First-principles data

Ru (0001), bare, reaction NMe3 → C3H8N* + H* (by C-H scission; NMe3 = trimethylamine), supercell area of 1.01 nm² by rev-vdW-DF2//r2SCAN+rVV10 (remark: not checked against measurements) → ΔE, separated reactants → adsorbed products, annealed surface -1.65 eV
reaction MoH2(cyclo[CCHCHCHCH])(Cp)* → MoH2(Cp)* + cyclo[CCHCHCHCH]* on Mo(321) by optB88-vdW//rev-vdW-DF2 (remark: this method puts whole depositions too far uphill) → energy change of the surface reaction, each species adsorbed on its own -0.56 eV
dissociation step COH(ad) → OH(ad) + C(ad) on a C54-TiSi₂(131) slab terminated by Si and Ti atoms (lattice constants a < b < c) by rev-vdW-DF2 (remark: not checked against measurements; the surface itself rearranges) → energy change of the surface reaction, each species adsorbed on its own -1.28 eV
Cu (111), bare, reaction Hf(NMe2)4 → C8H23HfN4* + H* (by C-H scission; Hf(NMe2)4 = tetrakis(dimethylamido)hafnium) at a full inhibitor layer of ethanethiol (bound by EtSH → C2H5S* + ½ H2; 6.1 per nm²), less one molecule per cell,, supercell area of 1.48 nm² by r2SCAN+rVV10 (remark: not checked against measurements; a product has no bond to the surface, and might desorb) → reaction energy from the separated reactants to the adsorbed products 0.20 eV
Al(CH₃)BrCl* → AlBrCl* + CH₃* on Al-terminated Al₃Ti(110) by r2SCAN+rVV10//rev-vdW-DF2 (remark: this method puts whole depositions too far uphill) → energy change of the surface reaction, each species adsorbed on its own 0.40 eV
reaction SiBr* → Br* + Si* on Si-terminated TiSi(210) (axes b < c < a) by r2SCAN+rVV10//rev-vdW-DF2 (remark: not checked against measurements) → energy change of the surface reaction, each species adsorbed on its own -0.33 eV
Ta(HI)(NH)I₂* → Ta(NH)I₂* + HI* on the N-terminated ε-TaN(101̄1) surface by RPBE//rev-vdW-DF2 (remark: this method puts whole depositions too far uphill) → energy change of the surface reaction, each species adsorbed on its own -1.15 eV
reaction of adsorbed Si₂H₆ with adsorbed I to form adsorbed SiH₃SiH₂ and adsorbed HI on the Si-terminated (110) facet of Mo₃Si by rev-vdW-DF2 (remark: not checked against measurements; an adsorbate has partly split) → energy change of the surface reaction, each species adsorbed on its own 0.57 eV
*AlFI₃ → *AlI₃ + *F on the Al/Ir-terminated IrAl(110) facet by RPBE//rev-vdW-DF2 (remark: this method puts whole depositions too far uphill; a bond is so stretched that an adsorbate may be little more than its pieces) → energy change of the surface reaction, each species adsorbed on its own 0.63 eV
a-Si₃N₄ (4.3 F nm⁻², 4.3 NH nm⁻²), etch step (*N)3SiF + HF(g) + H2O(g) → (*N)2SiF2 + *NH + H2O(g) (HF breaking the Si-N back bond, with H2O as the proton's relay), reacting Si: initial d(Si-F) = 1.58 Å, d(Si-N) = 1.73, 1.77, 1.80 Å, 1.77 Å bond broken, 1.16 nm² supercell by RPBE//r2SCAN+rVV10 (remark: not checked against measurements; its edge-sharing tetrahedra may be unusually reactive; one patch of a glass that a learned potential made; one site of one small amorphous model; the surface is metastable, as it has a lower form) → ΔE (separated reactants → separated products) -0.17 eV, energy change on forming the adsorbed products from the separated reactants -0.30 eV
*CH₂CHCH₂ → *CH₂CHCH + *H on the Co/Si-terminated CoSi(100) facet by rev-vdW-DF2 (remark: not checked against measurements) → energy change of the surface reaction, each species adsorbed on its own 0.49 eV
the reaction star-C4* → CCC* + C* on Si-terminated TaSi2(10-12), star-C4: three bare carbon atoms around a fourth by r2SCAN+rVV10//rev-vdW-DF2 (remark: not checked against measurements; the surface itself rearranges) → energy change of the surface reaction, each species adsorbed on its own 0.34 eV
the reaction CH3C(CH)OH* → CH3C(C)OH* + H* on Ir(211) by RPBE//rev-vdW-DF2 (remark: not checked against measurements) → energy change of the surface reaction, each species adsorbed on its own -0.14 eV
surface reaction Al(CH₃)₂(ads) + TaCl₅(ads) → Al(CH₃)₂Cl(ads) + TaCl₄(ads) on Al-terminated Al₃Ta(110) by RPBE//rev-vdW-DF2 (remark: this method puts whole depositions too far uphill; the program warned about an electronic state) → energy change of the surface reaction, each species adsorbed on its own -1.26 eV
reaction cyclo[C(CH3)(O)CHCHCHCH]* → (MeCp)* + O* on Rh(111) by RPBE//rev-vdW-DF2 (remark: not checked against measurements) → energy change of the surface reaction, each species adsorbed on its own -0.84 eV
otherwise H-covered Si(001)-2×1, reaction SiH3* + H* → SiH2* + H2(g) (elimination from an adsorbed fragment; the group's H leaves with the other site's H, and its Si atom bonds to that site) at neighbouring atoms of two dimers in one row (Ge-SiH3 and Ge-H), 2.36 nm² cell by HSE06-D3(BJ)//r2SCAN+rVV10 with a CCSD(T) cluster correction (remark: not checked against measurements) → energy change of reaction, final state = separated products 1.14 eV, ΔE_rxn (adsorbed products, before desorption) 1.08 eV, desorption energy E_des (gaseous product) 0.06 eV
reaction Ti(N(CH3)2)2NCl* → Ti(N(CH3)2)2Cl* + N* on N/Ti-terminated TiN(100) by rev-vdW-DF2 (remark: this method puts whole depositions too far uphill) → energy change of the surface reaction, each species adsorbed on its own 2.71 eV
hydrogenated amorphous silicon nitride (SiN:H) with 20% H (modelled as Si44N62H26), reaction Si-H + CH3OH → Si-OCH3 + H2 of one molecule with one Si-H bond, at one 1.48 Å bond picked as typical, with the attacked Si bonded to 1 H and 3 N, and the leaving H to 1 Si by r2SCAN on r2SCAN+rVV10 geometries (remark: the same calculation in r2SCAN+rVV10 missed its lab check on reaction energies; the glass is a bond-switching model) → ΔE_r (free gas + empty glass → reacted glass + free gaseous byproduct, < 0 if favorable) -0.30 eV
*Mo(H₂O)(NH₂) → *Mo(NH₂) + *H₂O on β-Mo₂N(001) (Mo/N-terminated) by rev-vdW-DF2 (remark: this method puts whole depositions too far uphill) → energy change of the surface reaction, each species adsorbed on its own 0.22 eV
the reaction CH3CHCH2* → CH2CHCH2* + H* on Si-terminated NiSi2(111) by RPBE//rev-vdW-DF2 (remark: not checked against measurements) → energy change of the surface reaction, each species adsorbed on its own 0.24 eV
surface step SiCl₂F(ads) → SiCl₂(ads) + F(ads) on CsCl-structured RuSi(110) with mixed Ru/Si termination by rev-vdW-DF2 (remark: not checked against measurements) → energy change of the surface reaction, each species adsorbed on its own 0.71 eV
CH₃(ads) → CH₂(ads) + H(ads) on Al-terminated θ-phase CuAl₂(001) by RPBE//rev-vdW-DF2 (remark: not checked against measurements) → energy change of the surface reaction, each species adsorbed on its own 0.11 eV
clean Si(001)-(2×1) surface, reaction Sb (second layer) + Si (top layer) → Sb (top layer) + Si (second layer) (direct exchange between the top two layers; the two bonded atoms swap places directly, with no adatom or vacancy to help), surface supercell of 2.36 nm² by r2SCAN+rVV10 (remark: not checked against measurements; a bare dimer is flat rather than buckled in some state) → ΔE_rxn -1.24 eV
amorphous Al₂O₃ with 7.2×10¹⁴ OH/cm², reaction O-H* + MoOCl4 → O-MoOCl3* + HCl at a full inhibitor layer of acetylacetone (enol) (bound by Hacac + OH* → C5H7O2* + H2O; 3.6 per nm²), less one molecule per cell,, supercell area of 1.11 nm² by r2SCAN+rVV10 (remark: not checked against measurements; one patch of a glass that a learned potential made; the slab has a lower form) → reaction energy from the separated reactants to the adsorbed products -1.03 eV, ΔE_rxn (separated reactants → separated products) -0.68 eV
elementary step CH₃C(N)NH* + * → CH₃C(N)N* + H* on Co(0001) by RPBE//rev-vdW-DF2 (remark: not checked against measurements) → energy change of the surface reaction, each species adsorbed on its own 0.19 eV
the reaction CH3C(CH2)CH2* → tmm* + H* on Si-terminated tetragonal MoSi2(112), tmm: trimethylenemethane by r2SCAN+rVV10//rev-vdW-DF2 (remark: not checked against measurements) → energy change of the surface reaction, each species adsorbed on its own -0.25 eV
OSG (SiCOH) with one methyl group per Si atom (modeled as Si₂₂C₂₂O₃₃H₆₆), reaction Si-O + NH3 → Si-NH2 + H-O of one molecule with one Si-O bond, minimum from a search over such bonds by r2SCAN+rVV10 (remark: this method missed its lab check on reaction energies; the glass is a bond-switching model) → reaction energy ΔE referenced to the isolated molecule and the bare glass, negative if favorable -0.11 eV
amorphous SiO2 with 4.1 OH per nm², reaction imidazole → N2C3H3* + H* (by N-H scission, opening one of the surface's Si-O bonds), 1.45 nm² cell by HSE06-D3(BJ)//r2SCAN+rVV10 (remark: not checked against measurements; one patch of a glass that a learned potential made; the slab has a lower form) → reaction energy from the separated reactants to the adsorbed products -0.10 eV
the reaction CH2CHCH2* → CH2CHCH* + H* on Si-terminated IrSi(011) (axes b < a < c) by r2SCAN+rVV10//rev-vdW-DF2 (remark: not checked against measurements) → energy change of the surface reaction, each species adsorbed on its own 0.05 eV
the reaction SiHI3* → SiHI2* + I* on Ni/Si-terminated NiSi(111) by RPBE//rev-vdW-DF2 (remark: not checked against measurements) → energy change of the surface reaction, each species adsorbed on its own -1.43 eV
amorphous TiO₂ (4.1 OH/nm²) after the reaction O-H* + Ru(PhEt)(Et-chd) → O-Ru(PhEt)(Et-chd·H)*, reaction Ru(PhEt)(Et-chd·H)* + H2 → RuH(PhEt)(Et-chd·H)* + H* (with that H on an atom that held the fragment), supercell area of 1.46 nm² by HSE06-D3(BJ)//r2SCAN+rVV10 (remark: not checked against measurements; a product has no bond to the surface, and might desorb; one patch of a glass that a learned potential made; other bonds change too; the precursor's own reaction is doubtful) → reaction energy from the separated reactants to the adsorbed products -0.36 eV
hydroxylated m-ZrO₂(1̄11) slab carrying 4.5 bridging OH per nm², reaction [C4H9S]* + Hf(NMe2)4 → NMe2* + [C4H9S]Hf(NMe2)3 (Hf(NMe2)4 = tetrakis(dimethylamido)hafnium) at a full inhibitor layer of butanethiol (bound by BuSH + OH* → C4H9S* + H2O; 3.0 per nm²), supercell area of 1.33 nm² by HSE06-D3(BJ)//r2SCAN+rVV10 (remark: not checked against measurements) → ΔE_rxn (separated reactants → separated products) 0.80 eV